DFT results

Pt$_{3}$Se$_{4}$Te$_{2}$, two-dimensional structure by RPBE+SOC -> electronic density of states near the Fermi level (within about 0.2 eV) 0.287 states/eV per atom
rhombohedral Zr$_{2}$HgCdS$_{6}$ in R32, (0001) plane strained biaxially by -0.8% by LDA -> conduction-band effective mass 0.38 mₑ
orthorhombic ordered Ge$_{0.875}$Si$_{0.125}$ in Cmm2, (001) plane strained biaxially by +1% by PET-OMat-S (machine-learned potential) -> volume 23.8 Å³/atom
Zn2GaAl3O8 in Cm by PBE -> E$_{f}$ -2.25 eV per atom
monoclinic WHfO$_{5}$ in Pm by r2SCAN -> conduction-band effective mass 0.74 mₑ
BiSb$_{5}$Te$_{9}$, two-dimensional structure by PBE+D3 -> E$_{vac}$ − E$_{VBM}$ 5.08 eV
InGa5S6 in Cm by r²SCAN+D3(BJ) (remark: doubtful) -> conduction-band effective mass 0.44 mₑ
hexagonal La$_{2}$O$_{3}$ in P-3m1, (0001) plane strained biaxially by -1.6% by r2SCAN -> strain energy per atom 6.577 meV/atom, half-trace of the in-plane stress tensor (compression negative) -3.993 GPa
tetragonal SbTiO$_{3}$ in P4mm by rev-vdW-DF2 (remark: not the ground state) -> volume 13.1 Å³/atom
tetragonal MgBe$_{3}$O$_{4}$ in I-42m by PBE (remark: without LO-TO splitting) -> highest-frequency Γ mode without LO–TO splitting 784 cm⁻¹
tetragonal YSi$_{2}$VO$_{8}$ in I-4m2 by PBE -> volume 10.9 Å³/atom
trigonal Ge$_{2}$Ga$_{2}$O$_{5}$ in P-3m1 by r²SCAN+rVV10 -> conduction-band effective mass 0.83 mₑ
hexagonal Co$_{6}$TaGe$_{6}$ in P6/mmm by r2SCAN -> electronic density of states near the Fermi level (within about 0.4 eV) 0.585 states/eV per atom
Tl2AgTiF6 in Fm-3m by PBE (remark: doubtful: the cells may be in different spin or electronic states, so their differences needn't come from the stated change) -> E$_{f}$ -2.27 eV per atom
zinc-blende InN, under biaxial strain of -3% in the (001) plane, other dimensions fixed by PBEsol -> avg. NN distance r$_{NN}$ 2.113 Å, min. In–1NN distance 2.113 Å, distance from In to its farthest first-shell neighbor 2.113 Å
Pt2Ni2GeSi3 in Pm, +0.8% biaxial strain in the (100) plane by PBE -> unit-cell edge length a 5.349 Å, lattice parameter b 3.560 Å, lattice parameter c 6.028 Å, theoretical density 9.611 g cm⁻³, avg. NN distance r$_{NN}$ 2.376 Å, min. Ni–1NN distance 2.317 Å